Computed values

* O + Ge system (two neutral atoms in free space), lowest state found, classical two-body scattering using the repulsive portion of V(R), COM collision energy: scalar-relativistic LDA (remark: not checked against measurements) momentum-transfer cross section at 100 eV 2.37 Å², momentum-transfer cross section at 300 eV 1.39 Å², momentum-transfer cross section at 1000 eV 0.654 Å², momentum-transfer cross section at 3000 eV 0.295 Å²
* I + Au system (two neutral atoms in free space), lowest state found, classical two-body scattering using the repulsive portion of V(R), COM collision energy: scalar-relativistic LDA (remark: not checked against measurements) momentum-transfer cross section at 100 eV 5.71 Å², momentum-transfer cross section at 300 eV 3.85 Å², momentum-transfer cross section at 1000 eV 2.26 Å², momentum-transfer cross section at 3000 eV 1.27 Å²
* isolated neutral Ca–Ca diatomic system, lowest state found, classical two-body scattering using the repulsive portion of V(R), COM collision energy: scalar-relativistic Hartree-Fock (remark: not checked against measurements) momentum-transfer cross section at 100 eV 3.87 Å², momentum-transfer cross section at 300 eV 2.06 Å², momentum-transfer cross section at 1000 eV 0.969 Å², momentum-transfer cross section at 3000 eV 0.428 Å²
* isolated neutral Rb–Rb diatomic system, lowest state found, classical two-body scattering using the repulsive portion of V(R), COM collision energy: scalar-relativistic r²SCAN (remark: not checked against measurements) momentum-transfer cross section at 100 eV 5.38 Å², momentum-transfer cross section at 300 eV 3.09 Å², momentum-transfer cross section at 1000 eV 1.55 Å², momentum-transfer cross section at 3000 eV 0.813 Å²
* W + Tl system (two neutral atoms in free space), lowest state found, classical two-body scattering using the repulsive portion of V(R), COM collision energy: scalar-relativistic CCSD(T) (remark: not checked against measurements; less sure, as one determinant describes the pair poorly) momentum-transfer cross section at 100 eV 5.92 Å², momentum-transfer cross section at 300 eV 3.85 Å²
* Ni + Ru system (two neutral atoms in free space), lowest state found, classical two-body scattering using the repulsive portion of V(R), COM collision energy: scalar-relativistic CCSD(T) (remark: not checked against measurements; less sure, as one determinant describes the pair poorly) momentum-transfer cross section at 100 eV 3.75 Å², momentum-transfer cross section at 300 eV 2.41 Å², momentum-transfer cross section at 1000 eV 1.38 Å², momentum-transfer cross section at 3000 eV 0.753 Å²
* He + Re system (two neutral atoms in free space), lowest state found, classical two-body scattering using the repulsive portion of V(R), COM collision energy: scalar-relativistic PBE0 (remark: not checked against measurements) momentum-transfer cross section at 100 eV 1.72 Å², momentum-transfer cross section at 300 eV 0.907 Å², momentum-transfer cross section at 1000 eV 0.392 Å², momentum-transfer cross section at 3000 eV 0.157 Å²
* Ga + In system (two neutral atoms in free space), lowest state found, classical two-body scattering using the repulsive portion of V(R), COM collision energy: scalar-relativistic LDA (remark: not checked against measurements) momentum-transfer cross section at 100 eV 4.43 Å², momentum-transfer cross section at 300 eV 2.87 Å², momentum-transfer cross section at 1000 eV 1.57 Å², momentum-transfer cross section at 3000 eV 0.827 Å²
* an isolated pair of neutral Sr and Pd atoms, lowest electronic state found, classical scattering by the repulsive part of the potential, by centre-of-mass energy: scalar-relativistic Hartree-Fock (remark: not checked against measurements) momentum-transfer cross section at 100 eV 4.67 Å², momentum-transfer cross section at 300 eV 3.04 Å², momentum-transfer cross section at 1000 eV 1.75 Å², momentum-transfer cross section at 3000 eV 0.915 Å²
* Mn + Ge system (two neutral atoms in free space), lowest state found, classical two-body scattering using the repulsive portion of V(R), COM collision energy: scalar-relativistic PBE0 (remark: not checked against measurements) momentum-transfer cross section at 100 eV 3.67 Å², momentum-transfer cross section at 300 eV 2.24 Å², momentum-transfer cross section at 1000 eV 1.15 Å², momentum-transfer cross section at 3000 eV 0.587 Å²
* Se + Lu system (two neutral atoms in free space), lowest state found, classical two-body scattering using the repulsive portion of V(R), COM collision energy: scalar-relativistic PBE0 (remark: not checked against measurements) momentum-transfer cross section at 100 eV 4.76 Å², momentum-transfer cross section at 300 eV 3.02 Å², momentum-transfer cross section at 1000 eV 1.70 Å², momentum-transfer cross section at 3000 eV 0.950 Å²
* Zn + Cs system (two neutral atoms in free space), lowest state found, classical two-body scattering using the repulsive portion of V(R), COM collision energy: scalar-relativistic MP2 (remark: not checked against measurements) momentum-transfer cross section at 100 eV 4.69 Å², momentum-transfer cross section at 300 eV 2.92 Å², momentum-transfer cross section at 1000 eV 1.64 Å², momentum-transfer cross section at 3000 eV 0.862 Å²